First-principles data

crystal & symmetry & method & result \\
\hline
CsCl-type ThTe & - & r2SCAN+rVV10 & share of sunlight that a flat surface absorbs 50 %; plasmonic quality −ε1/ε2 at 633 nm 0.00; reflectance at 633 nm 42 %; transmittance of daylight through a film 10 nm thick 45 %; contrast of the reflectance between polarisations at 633 nm 0 points \\
Os1 P1 Zr1 & Pnma & r2SCAN meta-GGA & share of sunlight that a flat surface absorbs 50 %; plasmonic quality −ε1/ε2 at 450 nm 0.00; reflectance at 450 nm 49 %; contrast of the reflectance between polarisations at 450 nm 2 points \\
Au2 P2 Tl1 & Cmcm & r2SCAN+rVV10 & share of sunlight that a flat surface absorbs 50 %; plasmonic quality −ε1/ε2 at 1064 nm 0.44; reflectance at 1064 nm 61 %; transmittance of daylight through a film 10 nm thick 34 %; contrast of the reflectance between polarisations at 1064 nm 21 points \\
In4 Lu1 Ni1 & Cmcm & r2SCAN meta-GGA & share of sunlight that a flat surface absorbs 34 %; plasmonic quality −ε1/ε2 at 633 nm 0.32; reflectance at 633 nm 65 %; transmittance of daylight through a film 10 nm thick 16 %; contrast of the reflectance between polarisations at 633 nm 12 points; mean ε2 of the transitions between bands from 800 to 2500 nm 45.3 \\
BaPd2Cd2 & I4/mmm & r2SCAN meta-GGA & share of sunlight that a flat surface absorbs 39 %; plasmonic quality −ε1/ε2 at 633 nm 0.26; reflectance at 633 nm 53 %; transmittance of daylight through a film 10 nm thick 31 %; contrast of the reflectance between polarisations at 633 nm 15 points; mean ε2 of the transitions between bands from 800 to 2500 nm 31.2 \\
Bi1 Hf1 & Cmcm & r2SCAN meta-GGA & share of sunlight that a flat surface absorbs 48 %; plasmonic quality −ε1/ε2 at 250 nm 0.18; reflectance at 250 nm 51 %; transmittance of daylight through a film 10 nm thick 21 %; contrast of the reflectance between polarisations at 250 nm 7 points; ratio of the second-greatest to the greatest of the three principal plasma energies 0.96 \\
Pb1 Ta2 Te4 & R-3m & r2SCAN+rVV10 & share of sunlight that a flat surface absorbs 60 %; plasmonic quality −ε1/ε2 at 633 nm 0.00; reflectance at 633 nm 34 %; contrast of the reflectance between polarisations at 633 nm 7 points \\
I2 Ru1 Th2 & P-3m1 & r2SCAN meta-GGA & share of sunlight that a flat surface absorbs 63 %; plasmonic quality −ε1/ε2 at 633 nm 0.00; reflectance at 633 nm 36 %; transmittance of daylight through a film 10 nm thick 38 % \\
Hf1 Sb3 Zr2 & Cmcm & r2SCAN meta-GGA & share of sunlight that a flat surface absorbs 50 %; plasmonic quality −ε1/ε2 at 800 nm 0.00; reflectance at 800 nm 50 %; transmittance of daylight through a film 10 nm thick 24 % \\
H1 Sc1 Si1 & Cmcm & r2SCAN+rVV10 & share of sunlight that a flat surface absorbs 45 %; plasmonic quality −ε1/ε2 at 633 nm 0.00; reflectance at 633 nm 53 %; contrast of the reflectance between polarisations at 633 nm 8 points \\
Ac1 Se2 Y1 & R3m & r2SCAN meta-GGA & share of sunlight that a flat surface absorbs 49 %; plasmonic quality −ε1/ε2 at 633 nm 0.85; reflectance at 633 nm 55 %; share of daylight that a film 10 nm thick passes 68 % \\
CaIrB & Cmce & r2SCAN meta-GGA & share of sunlight that a flat surface absorbs 49 %; plasmonic quality −ε1/ε2 at 633 nm 0.00; reflectance at 633 nm 44 %; transmittance of daylight through a film 10 nm thick 35 %; contrast of the reflectance between polarisations at 633 nm 28 points; ratio of the second-greatest to the greatest of the three principal plasma energies 0.96 \\